First-principles data

compound; symmetry; system; functional; result
Sc2MnFeCoAl; P21/m; 1 + 1 superlattice; GGA-PBEsol; "avg. distance from Mn to its 6 NNs 2.464 Å; avg. distance from Fe to its 6 NNs 2.455 Å"
wolframite-type manganese(II) molybdate; -; -; r²SCAN; avg. distance from Mn to its 6 NNs 2.133 Å